First-principles data

| Compound | System | Theory | Remark | Oxygen-17 quadrupolar coupling C_Q [MHz] |
|---|---|---|---|---|
| amorphous InGaZnO4 (cooled at 3 K/ps) | O atom (bonded to 1 Ga and 2 Zn; 2.69 Å from the defect) at an O vacancy holding two H (charge 0; as two H on metals; the missing O was bonded to 2 In, 1 Ga and 1 Zn; nearest metals Ga at 1.7 Å, Zn at 2.0 Å, In at 2.2 Å, In at 2.6 Å and Zn at 3.3 Å) | HSE06 on r²SCAN geometries | such values missed their lab check; a learned potential made the glass | 6.10 |